DFT results

| compound | system | theory | remark | result |
|---|---|---|---|---|
| SiH3(NiPr2) adsorbed on β-Si3N4(0001) with 6.0 F and 6.0 NH per nm² | coverage 0.67 per nm², intact | r2SCAN+rVV10 | - | shortest nonbonded distance from adsorbate H to surface H 2.05 Å |
| HCl on a Si(100)-(2×1) slab whose dimers each hold one NH2 and one H, with all NH2 on the same side of the row | undissociated, 0.85 molecules/nm² | r2SCAN+rVV10 | at best metastable, as a reacted form is lower in r2SCAN+rVV10 | shortest nonbonded distance from adsorbate H to surface H 1.71 Å; largest change in Cl-H bond length on adsorption 0.018 Å |